Simulation summary

We ran r²SCAN on Sc₅MgAl₆ in Immm, No. 71 and found that its scandium 3d density of states at the Fermi energy per eV per scandium atom is 0.64 and its aluminum 3p density of states at the Fermi energy per eV per aluminum atom is 0.15.
We ran r²SCAN on FeNi₃Pd₄ in C2/m, No. 12 and found that its iron 3d density of states at the Fermi energy per eV per iron atom is 0.52, its nickel 3d density of states at the Fermi energy per eV per nickel atom is 1.30 and its palladium 4d density of states at the Fermi energy per eV per palladium atom is 0.50.
We ran r²SCAN on LiMoFeAl in F4̄3m, No. 216 and found that its molybdenum 4d density of states at the Fermi energy per eV per molybdenum atom is 0.075, its iron 3d density of states at the Fermi energy per eV per iron atom is 0.037 and its aluminum 3p density of states at the Fermi energy per eV per aluminum atom is 0.057.
We ran r²SCAN on Sr2CaSbO6 in C2/m and found that its strontium 4d density of states at the Fermi energy per eV per strontium atom is 0.077, its calcium 3d density of states at the Fermi energy per eV per calcium atom is 0.044, its antimony 5s density of states at the Fermi energy per eV per antimony atom is 0.001, its antimony 5p density of states at the Fermi energy per eV per antimony atom is 0.005 and its oxygen 2p density of states at the Fermi energy per eV per oxygen atom is 1.04.
When Y3Rh2Sn in P4/mmm is calculated with r²SCAN, the yttrium 4d density of states at the Fermi energy per eV per yttrium atom is 0.42, the rhodium 4d density of states at the Fermi energy per eV per rhodium atom is 0.34, the tin 5s density of states at the Fermi energy per eV per tin atom is 0.037 and the tin 5p density of states at the Fermi energy per eV per tin atom is 0.29.
When Sr₂Co₂O₅ in Pm, No. 6 is calculated with r2SCAN+U, the strontium 4d density of states at the Fermi energy per eV per strontium atom is 0.003, the cobalt 3d density of states at the Fermi energy per eV per cobalt atom is 0.12 and the oxygen 2p density of states at the Fermi energy per eV per oxygen atom is 0.064.
We ran r²SCAN on YbGa₂Al₂ in I4/mmm, No. 139 and found that its ytterbium 5d density of states at the Fermi energy per eV per ytterbium atom is 0.26, its ytterbium 4f density of states at the Fermi energy per eV per ytterbium atom is 0.39, its gallium 4s density of states at the Fermi energy per eV per gallium atom is 0.085, its gallium 4p density of states at the Fermi energy per eV per gallium atom is 0.17 and its aluminum 3p density of states at the Fermi energy per eV per aluminum atom is 0.12.
We ran r²SCAN on Sc₃HfAl₈ in R3m, No. 160 and found that its scandium 3d density of states at the Fermi energy per eV per scandium atom is 0.73, its hafnium 5d density of states at the Fermi energy per eV per hafnium atom is 0.78 and its aluminum 3p density of states at the Fermi energy per eV per aluminum atom is 0.13.